TiSi5N8 [F-43m] by GFN1-xTB (tight binding) → incompressibility 216 GPa
D023 TiAl3 by GGA-PBE → density 3.378 g/cm³, average nearest-neighbor distance ⟨dNN⟩ 2.756 Å, cell length a 3.896 Å, lattice parameter c 16.68 Å, average Ti-site bond length (12 nearest neighbors) 2.822 Å [experiment: a = 5.435, c = 8.591 Å (TiAl3 type, face-centred tetragonal cell); TiAl3 (D0_22, I4/mmm): density = 3.369 g/cm³]
SrZrI2 [P-3m1] by GGA-PBEsol → cell volume per atom 28.5 Å^3/atom
Al2PAs [R3m], -1% biaxial strain in the (0001) plane by GGA-PBEsol → cell volume per atom 21.3 Å^3/atom